Computed values

HF$_{2}$⁻-induced splitting of the Si–N bond of the water-solvated silicon nitride cluster Si(NH$_{2}$)F$_{2}$-NHSiH$_{3}$, microsolvated by 3 extra waters, 1 mol/L etchant, associative route / LC-ωPBE-D3(BJ)/SMD//B3LYP-D4 (remark: this method missed its lab check) / complexation free energy at 25 °C (reactant complex minus separated reactants): 29.9 kJ/mol / first transition-state free energy with respect to infinitely separated reactants (silicon–fluorine bond formation and hydrogen transfer, 25 °C): 38.5 kJ/mol / free-energy difference at 25 °C (first intermediate, an adduct, minus separated reactants): -3.0 kJ/mol / Gibbs free energy change from the isolated reactants to the second transition state (involving 2 H transfers) at 25 °C: 26.3 kJ/mol / free energy of intermediate 2 (an adduct) with respect to the isolated reactants at 25 °C: -4.1 kJ/mol / Gibbs free energy of the product complex relative to the separated reactants at 25 °C: -84.5 kJ/mol
OH⁻ attack on SiF$_{3}$-H in water leading to Si–H cleavage, microsolvated by 3 extra waters, 1 mol/L etchant, associative route / DLPNO-CCSD(T)/CBS//B3LYP-D4 plus ωB97M-V/SMD solvation (remark: this method missed its lab check) / complexation free energy at 25 °C (reactant complex minus separated reactants): 33.6 kJ/mol / Gibbs free energy of the intermediate (adduct) relative to the separated reactants at 25 °C: -69.2 kJ/mol / Gibbs energy of the second transition state relative to the separated reactants (Si-O forms, Si-H breaks and 3 H transfers, 25 °C): 40.9 kJ/mol / Gibbs free energy of the product complex relative to the separated reactants at 25 °C: -162.1 kJ/mol
splitting of Si(CH$_{3}$)$_{3}$–OSiH$_{3}$ (a cluster mimicking low-k organosilica) at the Si–O bond by HF$_{2}$⁻ under aqueous conditions, microsolvated by 3 extra waters, 1 mol/L etchant, associative route / ωB97M-V/C-PCM//B3LYP-D4 (remark: this method missed its lab check) / complexation free energy at 25 °C (reactant complex minus separated reactants): 38.8 kJ/mol / Gibbs free energy of the first transition state (Si-F bond formation) relative to the separated reactants at 25 °C: 92.9 kJ/mol / Gibbs free energy of the intermediate (adduct) relative to the separated reactants at 25 °C: 82.5 kJ/mol / Gibbs free energy of the product complex relative to the separated reactants at 25 °C: 41.9 kJ/mol
Si-Si oxidation in Si(SiH$_{3}$)(OH)$_{2}$-SiH$_{3}$ (Si cluster model) by aqueous H$_{2}$O$_{2}$ + HCl, nonconcerted oxidation, 3 additional explicit H₂O, 1 M preformed etchant complex / LC-ωPBE-D3(BJ)/SMD//B3LYP-D4 (remark: this method missed its lab check) / complexation free energy at 25 °C (reactant complex minus separated reactants): 10.2 kJ/mol / Gibbs free energy of the intermediate (adduct) relative to the separated reactants at 25 °C: 57.0 kJ/mol / G$_{rel}$ of TS2 (Si–O formation + Si–Si scission + O–O scission + H transfer, 25 °C, zero at isolated reactants): 106.7 kJ/mol / Gibbs free energy of the product complex relative to the separated reactants at 25 °C: -531.9 kJ/mol
aqueous Si-N scission with OH⁻ as the etching species (Si(OH)$_{3}$-NHCH$_{3}$ cluster for SiCN), microsolvated by 3 extra waters, 1 mol/L etchant, associative route / ωB97M-V/C-PCM//B3LYP-D4 (remark: this method missed its lab check) / complexation free energy at 25 °C (reactant complex minus separated reactants): -7.2 kJ/mol / first transition-state free energy with respect to infinitely separated reactants (silicon–oxygen bond formation and hydrogen transfer, 25 °C): 42.9 kJ/mol / free-energy difference at 25 °C (first intermediate, an adduct, minus separated reactants): 22.5 kJ/mol / ΔG of TS2 vs. separated reactants (H transfer, 25 °C): 28.1 kJ/mol / free energy of intermediate 2 (an adduct) with respect to the isolated reactants at 25 °C: 1.6 kJ/mol / relative Gibbs energy of intermediate 3 (adduct, 25 °C, separated reactants = 0): -10.6 kJ/mol
the aqueous cleavage of the Ge-N bond of Ge(OH)3-NHGe(OH)3 (a cluster model of the oxidised surface of a nitride of Ge) by OH⁻, 3 further explicit waters, etchant at 1 mol/L, associative path / LC-ωPBE-D3(BJ)/SMD//B3LYP-D4 (remark: this method missed its lab check) / complexation free energy at 25 °C (reactant complex minus separated reactants): -6.0 kJ/mol / first transition-state free energy with respect to infinitely separated reactants (germanium–oxygen bond formation and hydrogen transfer, 25 °C): 14.2 kJ/mol / free-energy difference at 25 °C (first intermediate, an adduct, minus separated reactants): -6.7 kJ/mol / ΔG of TS2 vs. separated reactants (H transfer, 25 °C): 18.0 kJ/mol / free energy of intermediate 2 (an adduct) with respect to the isolated reactants at 25 °C: -5.6 kJ/mol / ΔG(TS3, H transfer) vs. separated reactants at 25 °C: 5.2 kJ/mol
acidic Ta–O hydrolysis (cluster: TaO(OH)$_{2}$-OTaO(OH)$_{2}$, model for: Ta$_{2}$O$_{5}$, etchant: aq. H$_{3}$O⁺), no further explicit waters, etchant at 1 mol/L, hydrolysis / ωB97M-V/SMD//B3LYP-D4 (remark: this method missed its lab check; includes the metal's uptake of water; the metal may hold too few waters; with so few waters the separated reactants lie too high, so the etchant seems too reactive; forms with a further bridge, which can be much lower, were left out) / complexation free energy at 25 °C (reactant complex minus separated reactants): -70.0 kJ/mol / Gibbs free energy of activation for Ta–O bond cleavage at 25 °C relative to the separated reactants: -10.6 kJ/mol / Gibbs free energy of the product complex relative to the separated reactants at 25 °C: -16.9 kJ/mol
NH$_{3}$-promoted aqueous-phase hydrolysis of the Al-N linkage in the Al(OH)$_{2}$(H$_{2}$O)-NHAl(OH)$_{2}$(H$_{2}$O) cluster representing AlN, microsolvated by 3 additional H2O, c(etchant) = 1 mol/L, bond hydrolysis / LC-ωPBE-D3(BJ)/SMD//B3LYP-D4 (remark: this method missed its lab check; includes the metal's uptake of water; the metal may hold too few waters; forms with a further bridge, which can be much lower, were left out) / complexation free energy at 25 °C (reactant complex minus separated reactants): -23.9 kJ/mol / Gibbs energy of the transition state relative to the separated reactants (Al-N breaks and H transfer, 25 °C): 32.8 kJ/mol / Gibbs free energy of the product complex relative to the separated reactants at 25 °C: -60.1 kJ/mol
the aqueous cleavage of the B-F bond of [B(OH)2F-F]⁻ by OH⁻, 3 further explicit waters, etchant at 1 mol/L, dissociative path / LC-ωPBE-D3(BJ)/SMD//B3LYP-D4 (remark: this method missed its lab check; continuum solvation is poor at so high a charge) / complexation free energy at 25 °C (reactant complex minus separated reactants): 37.9 kJ/mol / Gibbs energy of the first transition state relative to the separated reactants (B-F breaks, 25 °C): 73.6 kJ/mol / ΔG(intermediate) vs. separated reactants (bond broken, site left vacant, 25 °C): 43.4 kJ/mol / ΔG‡ of TS2 (B–O bond making with H transfer, 25 °C) measured from the separated reactants: 86.3 kJ/mol / Gibbs free energy of the product complex relative to the separated reactants at 25 °C: 3.4 kJ/mol
splitting of Si(OH)F$_{2}$–CH$_{3}$ (a cluster mimicking low-k organosilica) at the Si–C bond by OH⁻ under aqueous conditions, microsolvated by 3 extra waters, 1 mol/L etchant, associative route / LC-ωPBE-D3(BJ)/SMD//B3LYP-D4 (remark: this method missed its lab check) / complexation free energy at 25 °C (reactant complex minus separated reactants): -16.7 kJ/mol / G(TS1) − ΣG(isolated reactants) at 25 °C (Si–O bond formation and 2 H transfers): 43.3 kJ/mol / Gibbs free energy of the intermediate (adduct) relative to the separated reactants at 25 °C: -22.3 kJ/mol / Gibbs free energy of TS2 (Si–C bond cleavage with 2 H transfers) relative to the separated reactants at 25 °C: 135.0 kJ/mol / Gibbs free energy of the product complex relative to the separated reactants at 25 °C: -126.5 kJ/mol
attack of aqueous OH⁻, accompanied by N(CH$_{3}$)$_{4}$⁺, that breaks the Ge–Ge bond of the Ge cluster model Ge(GeH$_{3}$)(OH)$_{2}$-GeH$_{3}$, explicit solvation by 3 extra waters, 1 molar etchant in preassociated form, associative channel / PBE0-D3(BJ)/SMD//B3LYP-D4 (remark: this method missed its lab check) / complexation free energy at 25 °C (reactant complex minus separated reactants): -0.5 kJ/mol / Gibbs free energy of the first transition state (Ge-O bond formation) relative to the separated reactants at 25 °C: 33.7 kJ/mol / free-energy difference at 25 °C (first intermediate, an adduct, minus separated reactants): 21.8 kJ/mol / Gibbs free energy ΔG at 25 °C of the second transition state, in which the Ge–Ge bond breaks, referenced to infinitely separated reactants: 53.6 kJ/mol / Gibbs free energy of the second intermediate (bond cleaved, new group on the central atom) relative to the separated reactants at 25 °C: 38.7 kJ/mol / ΔG(TS3, H transfer) vs. separated reactants at 25 °C: 60.9 kJ/mol
the aqueous cleavage of the Ti-O bond of TiF3-OTi(OH)3 (a cluster model of TiO2) by water, 3 further explicit waters, in pure water, hydrolysis / ωB97M-V/C-PCM//B3LYP-D4 (remark: this method missed its lab check; includes the metal's uptake of water; the metal may hold too few waters; forms with a further bridge, which can be much lower, were left out) / complexation free energy at 25 °C (reactant complex minus separated reactants): -51.2 kJ/mol / Gibbs free energy of activation for Ti–O bond cleavage at 25 °C relative to the separated reactants: 12.8 kJ/mol / Gibbs free energy of the product complex relative to the separated reactants at 25 °C: 4.9 kJ/mol